First-principles data

| crystal | symmetry | theory | mean spin-splitting energy ⟨ΔE⟩ at EF (r²SCAN) [meV] |
|---|---|---|---|
| BaPdBi | P213, cubic | r2SCAN with spin-orbit coupling | 67 |
| HfWSi | P-62m, hexagonal | r2SCAN with spin-orbit coupling | 91 |
| Nb2IrPt2Sn3 | Imm2 | r2SCAN with spin-orbit coupling | 76 |
| TaNb2SnH | Ama2 | r2SCAN with spin-orbit coupling | 35 |
| KAgBi3 | I4mm, tetragonal | r2SCAN with spin-orbit coupling | 270 |
| Ba2PdBi4 | Amm2 | r2SCAN with spin-orbit coupling | 151 |
| Pt2Bi3Te | P3m1, trigonal | r2SCAN with spin-orbit coupling | 101 |
| NbMoTe4 | Pm, monoclinic | r2SCAN with spin-orbit coupling | 100 |
| BaPt3Ge | P4mm, tetragonal | r2SCAN with spin-orbit coupling | 157 |
| NbWMoRe | F-43m | r2SCAN with spin-orbit coupling | 23 |